First-principles data

crystal	symmetry	system	experiment	functional	result
YAg16Ga15Te8S24	P1	-	-	r²SCANh	calculated band gap 1.99 eV
LaMg8Al4	I4/mmm	(301) slab	-	r²SCAN	surface energy 0.86 J/m2
zinc oxysulfate (Zn3O(SO4)2)	P21/m	-	-	DD-r²SCANH with spin-orbit coupling	excess of the least direct gap over the band gap by DD-r2SCANH 0.00 eV
LaAs2P3	P21/m	-	-	HSE06	calculated least direct gap 0.87 eV; calculated band gap with spin-orbit coupling 0.06 eV; density 4.65 g/cm³; energy above competing phases 19 meV/atom
sodium lanthanum tungstate (NaLaW2O8)	I-4	-	NaLaW2O8 (I41/a): optical gap = 4.07 eV (powder, UV absorption spectroscopy)	HSE06+D3	calculated band gap 5.79 eV
AcHgBi2	P4/mmm	-	-	r²SCAN+rVV10	net moment 0.00 μB/atom
Ti2C	I41/amd	-	-	r²SCAN	density 4.47 g/cm³; energy above competing phases 56 meV/atom; cohesive energy 6.35 eV/atom; states at Fermi level 0.66 per eV per atom
VMoSi4	P2	-	-	r²SCAN	energy of formation -0.45 eV/atom